## substitutional Cu on Al sites at the Σ3 (111)[1-10] STGB in CsCl-structured NiAl, 3.52 solute atoms/nm²
r2SCAN meta-GGA results
remark: the solute's site lies off the boundary plane
shortest Cu-Ni distance: 2.36 Å
shortest Cu-Al distance: 2.77 Å
Bader charge of the Cu solute: -0.13 e
expansion normal to the boundary, relative to the clean one: -0.02 Å